According to DFT-PBEsol, O in an interstitial position (O_i) in Ni (in the lowest-energy configuration along its migration path) has an on-site magnetic moment of the solute of 0.1 Bohr magnetons and a ΔM_tot (defective minus pristine cell) of -0.8 Bohr magnetons.
At the RPBE level, Cd on Co's site in hcp Co (P63/mmc) shows an on-site magnetic moment of the solute of -0.1 Bohr magnetons and a ΔM_tot (defective minus pristine cell) of -2.5 Bohr magnetons.